DFT results

Hf4NiGaN2 (P-6m2) was studied in PET-OMat-S (machine-learned potential), where its formation energy from the elements equals -1.08 eV/atom.

Mn2Ru4SiGe (P4/mmm, No. 123) was studied in r²SCAN, where its formation energy from the elements equals -0.45 eV/atom.

the molybdenum manganese iridium germanide MoMnIrGe (F-43m, No. 216) was studied in PBEsol (remark: doubtful), where its formation energy from the elements equals -0.18 eV/atom.

Within mBEEF, CuTeBiSe (R3m, No. 160) is found to have a formation energy from the elements of -0.06 eV/atom.

the magnesium beryllium zinc selenide MgBeZn2Se4 (Ama2, No. 40) was studied in PBEsol, where its formation energy from the elements equals -0.81 eV/atom.

the strontium cobalt niobium oxide Sr2CoNbO6 (Fm-3m, No. 225) was studied in RPA@r²SCAN, where its formation energy from the elements equals -2.70 eV/atom.

CdSnSTe (R3m) was studied in r²SCAN (remark: doubtful: it includes the strain energy of another functional's geometry), where its formation energy from the elements equals -0.39 eV/atom.

CaSF (C2/m, No. 12) was studied in r²SCAN, where its formation energy from the elements equals -2.78 eV/atom.

the Be-Ti-Ir-Al compound BeTiIrAl (F-43m, No. 216) was studied in PET-OMat-S (machine-learned potential), where its formation energy from the elements equals -0.66 eV/atom.

Within PBEsol, the La-In-Ga compound La6InGa (P-6m2, No. 187) is found to have a formation energy from the elements of -0.30 eV/atom.

FeB-type HfSi was studied in RPA@r²SCAN, where its formation energy from the elements equals -0.74 eV/atom. As measured, HfSi (Pnma) has a formation enthalpy of -142 kJ/mol, or -0.737 eV/atom (298 K).

Within PBEsol, TaVSi3C5 (Cm, No. 8) is found to have a formation energy from the elements of 0.05 eV/atom.

Within HSE06, the Pd-Cu-In compound Pd2CuIn (P4/mmm, No. 123) is found to have a formation energy from the elements of -0.57 eV/atom.

Within optPBE-vdW, RbBiSTe (R3m) is found to have a formation energy from the elements of -0.79 eV/atom.

Within LDA, CHP5O3 (Cc, No. 9) is found to have a formation energy from the elements of -0.72 eV/atom.

the Au-Sn compound Au3Sn (I4/mmm, No. 139) was studied in r²SCAN+rVV10, where its formation energy from the elements equals -0.02 eV/atom.

Within r²SCAN, MgTiGe2O7 (C2) is found to have a formation energy from the elements of -2.48 eV/atom.

Within optB88-vdW, the molybdenum ruthenium silicide MoRu3Si2 (P4/mmm, No. 123) is found to have a formation energy from the elements of -0.34 eV/atom.

Within r²SCAN+D3(BJ)-ATM, CBrN (Pmmn, No. 59) is found to have a formation energy from the elements of 0.38 eV/atom. As measured, it has a formation enthalpy of 33.58 kcal/mol (298 K).

the Y-Fe-Sn compound Y3FeSn (Pm-3m, No. 221) was studied in RPA@r²SCAN (remark: doubtful: it includes the strain energy of another functional's geometry), where its formation energy from the elements equals -0.08 eV/atom.

Within PET-OMat-S (machine-learned potential), the Ni-Ag-Cu-In compound Ni2AgCuIn2 (P-6m2, No. 187) is found to have a formation energy from the elements of 0.11 eV/atom.

Ta2SnTe3S3 (Cm, No. 8) was studied in r²SCAN+D3(BJ), where its formation energy from the elements equals -0.65 eV/atom.

the Y-Co-Cu compound Y3Co7Cu2 (R-3m, No. 166) was studied in HSE06 (remark: doubtful), where its formation energy from the elements equals -0.25 eV/atom.

the magnesium lead zinc telluride MgPb4Zn2Te7 (Imm2, No. 44) was studied in vdW-DF2 (remark: doubtful: it includes the strain energy of another functional's geometry), where its formation energy from the elements equals -0.39 eV/atom.